DFT results

[DFT (r2SCAN)] MnV4O5 (C2/m): net magnetic moment μ = 0.0 μB/atom